compound; system; method; remark; result
P42/nmc tetragonal ZrO2, In on 6.25% of cation sites, compensating O vacancies on 1.56% of O sites; epitaxial constraint: polar phase (111), biaxial strain 0%, orientation of lowest energy for this phase, 1 SQS, Zr30In2O63; DFT (r2SCAN); the same calculation in r2SCAN+rVV10 missed its lab check; "mean static k value at fixed strain 54.7; static εzz at fixed strain, z along the film normal and the fourfold axis at about 55° to z 55.5; smallest principal component of the clamped static dielectric tensor 19.0; intermediate principal static dielectric constant at constant strain 69.7; maximum principal static dielectric constant, strain-clamped 75.6"
polar orthorhombic Hf0.5Zr0.5O2 doped with 6.25% Y (cation-site basis) with both compensating (1.56%) and uncompensated (1.56%) vacancies on the O sites; fully relaxed, single Hf15Zr15Y2O62 SQS; DFT (LDA); not checked against measurements; "mean static k value at fixed strain 23.3; direction-averaged optical permittivity 5.56; εa at fixed strain (static, long axis) 20.1; ε22^S (static) 24.6; εcc(0) at fixed strain, c being the polar axis 25.0"